crystal; case; functional; remark; result
Ni substituting for Sc at the Σ3 (112)[11̄0] symmetric tilt grain boundary in L1_2 Al₃Sc; one solute atom per 1.64 nm²; PBEsol; not checked against measurements; ΔE_seg for the lowest-energy segregation site, bulk Al₃Sc substitutional reference (negative = attractive) -1.06 eV
α-cristobalite SiO₂(101) with 4.9 single Si-OH groups per nm²; "reaction O-WCl4* + H2O + H2O → O-WCl3(OH)* + HCl + H2O (co-reactant's ligand exchange; following O-H* + WCl5 → O-WCl4* + HCl; the grafted W is bonded to one O and one OH of the surface), 1.63 nm² cell"; HSE06-D3(BJ)//r2SCAN+rVV10 with a ωB97M-V cluster correction; "r2SCAN+rVV10 missed its lab check on barriers; a higher saddle may lie on the way; a lower path may exist; the saddle may be that of another motion"; "activation barrier relative to the adsorbed state 1.35 eV; transition-state energy relative to the separated reactants -0.72 eV; reverse activation energy from an intermediate 0.99 eV; effective energy barrier including the desorption step (largest climb from any state to any later state) 2.15 eV"
diffusion of the pair of substitutional C and a vacancy on N sites along the Σ5 (310)[001] symmetric tilt grain boundary in rock-salt TiN; -; r2SCAN; not checked against measurements; "activation energy for migration along [001] 3.37 eV; activation energy for migration along [13̄0] 3.52 eV; migration barrier along the easiest direction, referenced to bulk -1.18 eV; migration barrier in the easiest direction minus the bulk's, plus the segregation energy -1.69 eV"
amorphous In2O3; O atom (bonded to 4 In at 2.08 to 2.58 Å), defect-free, quenched sample 5; LAK on r2SCAN geometries; "such values missed their lab check; a learned potential made the glass"; C_Q (e²qQ/h) of ¹⁷O 4.26 MHz
polar o-HfO₂ with 6.25% of the cations replaced by Sc and 1.56% of the O sites left vacant as compensation; (001) film at 0% biaxial strain, one quasi-random Hf30Sc2O63 cell, lowest unconstrained path found for polarization reversal in 32 formula units; r2SCAN+rVV10; -; "transition-state volume per cation 33.21 Å^3; computed electronic band gap (at the transition state) 4.1 eV"
clean (110) surface of molybdenum; "band of the antisymmetric C-H stretch of CH3 bonded to three Mo (the higher in wavenumber of 2 such; one mode per cell) at the reacting site after the step AlMe3 → AlMe2* + Me*, 1.1 nm² cell"; r2SCAN+rVV10; "such values missed their lab check in r2SCAN+rVV10; the product may have lower forms"; "harmonic frequency ω 2861 cm^-1; Morse-corrected vibrational frequency 2716 cm^-1; ν̃_harm with H replaced by ²H 2108 cm^-1"
interstitial hydrogen near the interface of a HfO₂/SiO₂ stack on Si₀.₇₅Ge₀.₂₅(001) strained to the Si lattice; 1.4 Å into the amorphous SiO2 from interface 1, the upper (001) face of Si0.75Ge0.25 against SiO2, bonded to 2 Si at charge +1, bonded to 1 Si at charge -1; TASK; "one site in one model; shallow levels aren't counted; its rebonding leaves an atom further out short of a bond"; "stable defect charge at E_F − E_V = 0, with E_V that of Si₀.₇₅Ge₀.₂₅ 0.00 e; stable charge q at the Si₀.₇₅Ge₀.₂₅ conduction-band edge Fermi level position -1 e"
cleavage of the Si–Si bond in the Si cluster model Si(OH)₃-SiH₃ by H₃PO₄ in water; 3 further explicit waters, etchant at 1 mol/L, associative path; ωB97M-V/SMD//B3LYP-D4; this method missed its lab check; ΔG of the adduct intermediate with respect to the separate reactants at 25 °C 50.8 kJ mol⁻¹